{"formula": "BaCu₄O₁₇P₄Ti", "sg": "P4/nmm", "xc": "r²SCAN", "ab-plane effective electron mass [m0]": 4.4}
{"formula": "Hf-Cr-Co compound HfCrCo", "sg": "Amm2", "xc": "r²SCAN", "electronic density of states N(E_F) with SO coupling [per eV per atom]": 0.89, "cohesive energy per atom with spin-orbit coupling (SOC) [eV/atom]": 4.80}
{"formula": "Cl₅K₂OW", "sg": "I4mm", "xc": "r2SCAN+U+rVV10", "density [g/cm^3]": 3.39}
{"formula": "Zr3CBiN", "sg": "P-3m1", "xc": "r²SCAN", "Zr 4d orbital occupancy per atom": 2.8, "normalized first moment of the occupied Zr 4d projected density of states about E_F [eV]": -3.20, "C 2p orbital occupancy per atom": 3.3, "normalized first moment of the occupied C 2p projected density of states about E_F [eV]": -3.39, "Bi 6s orbital occupancy per atom": 1.7, "normalized first moment of the occupied Bi 6s projected density of states about E_F [eV]": -11.86}
{"formula": "CsCr2ThO8", "sg": "P-1", "xc": "HSE06", "calculated energy gap [eV]": 1.97}
{"formula": "sodium lithium platinum oxide NaLiPtO₃", "sg": "P2₁/m", "xc": "r²SCAN", "E_form [eV/atom]": -1.34}
{"formula": "calcium pyrophosphate (Ca₂P₂O₇)", "sg": "C2/m", "xc": "r²SCAN", "average Bader volume per Ca atom [Å³]": 12.3, "average Bader volume per P atom [Å³]": 2.8, "average Bader volume per O atom [Å³]": 16.2}
{"formula": "Hf-Ta-Cr-Al compound HfTa₂Cr₈Al", "sg": "P3m1", "xc": "r²SCAN", "average Bader volume per Hf atom [Å³]": 13.3, "average Bader volume per Ta atom [Å³]": 15.9, "average Bader volume per Cr atom [Å³]": 13.5, "average Bader volume per Al atom [Å³]": 10.4}
{"formula": "Ca-Au-Al compound Ca₂AuAl₇", "sg": "P4̄m2", "xc": "r²SCAN", "Au 5d orbital occupancy per atom": 9.6, "normalized first moment of the occupied Au 5d projected density of states about E_F [eV]": -5.47, "Al 3p orbital occupancy per atom": 2.5, "normalized first moment of the occupied Al 3p projected density of states about E_F [eV]": -3.22}
{"formula": "Y2CrVO8", "sg": "F222", "xc": "r2SCAN+U", "electric field gradient (EFG) V_zz at chromium nuclei [×10²¹ V/m²]": 10.6, "quadrupole asymmetry parameter for chromium": 0.28, "Cr NQCC (absolute value) [MHz]": 38.5, "maximum chromium nuclear quadrupole resonance (NQR) frequency [MHz]": 19.5, "electric field gradient (EFG) V_zz at vanadium nuclei [×10²¹ V/m²]": -4.30, "quadrupole asymmetry parameter for vanadium": 0.20}
{"formula": "Ca-Ag-In compound Ca₆AgIn₅", "sg": "P2/m", "xc": "r²SCAN", "bulk modulus [GPa]": 38}
{"formula": "barium magnesium manganese sulfide BaMgMnS₃", "sg": "Cmcm", "xc": "r2SCAN shifted to the HSE06 gap", "lowest photon energy with direct absorption coefficient α_dir ≥ 1 μm⁻¹ [eV]": 3.44, "calculated excess of the optical onset over the energy gap [eV]": 0.57, "lowest photon energy with direct absorption coefficient α_dir ≥ 10 μm⁻¹ [eV]": 3.83, "optical absorption coefficient for vertical transitions at a wavelength of 589 nm [per μm]": 0.00, "η_max of an ideal 0.5 μm thick solar cell (direct transitions only) [%]": 1.5}
{"formula": "magnesium iridium silicide Mg₂IrSi₂", "sg": "C2/m", "xc": "r²SCAN", "lightness in the CIE L*a*b* color space": 74, "a* coordinate in CIELAB color space": 0.00, "b* value": 0.00, "colour coordinate C* (CIELAB)": 0.00}
{"formula": "Cl₂La₂OSe", "sg": "Pmc2₁", "xc": "HSE06", "calculated smallest direct band-gap energy E_g,dir [eV]": 2.85, "calculated band gap in the presence of spin-orbit coupling [eV]": 2.83}
{"formula": "CsN₇P₄", "sg": "Pnma", "xc": "r²SCAN", "VB1–VB2 splitting [eV]": 0.00}
{"formula": "cobalt zinc antimonide CoZnSb", "sg": "F4̄3m", "xc": "r²SCAN", "cell volume per atom [Å3/atom]": 16.6}